{"compound": "nickel(II) oxide", "system": "atomically thin sheet, isotropic in-plane strain of -1%", "method": "PBE", "net magnetic moment μ [μB per atom]": 0.53}
{"compound": "VTiHf2N4", "space_group": "Cmmm", "system": "biaxially strained by +2% in the (001) plane", "method": "PBEsol", "net magnetic moment μ [μB per atom]": 0.12}
{"compound": "VLi2F5", "space_group": "C2/c", "method": "PBE+U", "net magnetic moment μ [μB per atom]": 0.25}
{"compound": "LiNbO3-type InFeO3", "space_group": "R3c", "method": "LDA", "remark": "not the ground state", "net magnetic moment μ [μB per atom]": 0.95}
{"compound": "SrMn2P2", "space_group": "P-3m1", "method": "rev-vdW-DF2", "net magnetic moment μ [μB per atom]": 0.70}
{"compound": "Mn5Co9", "space_group": "P3m1", "method": "PBE", "remark": "doubtful", "net magnetic moment μ [μB per atom]": 0.62}
{"compound": "gadolinium hexaboride", "space_group": "Pm-3m", "system": "2.5 GPa", "method": "LDA", "net magnetic moment μ [μB per atom]": 0.96}
{"compound": "Al2YTiO6", "space_group": "P-3m1", "method": "LDA", "net magnetic moment μ [μB per atom]": 0.10}
{"compound": "MoCrO6", "space_group": "P4/mmm", "method": "r2SCAN", "net magnetic moment μ [μB per atom]": 0.01}
{"compound": "Cr2OSe", "space_group": "P-4m2", "system": "ferromagnetic configuration", "method": "PBE", "net magnetic moment μ [μB per atom]": 1.47}
{"compound": "NiPd3Co3Fe7", "space_group": "P4mm", "system": "biaxially strained by +1.2% in the (001) plane", "method": "PBE", "net magnetic moment μ [μB per atom]": 1.91}
{"compound": "infinite-layer SrFeO2", "space_group": "P4/mmm", "method": "PBEsol", "net magnetic moment μ [μB per atom]": 0.80}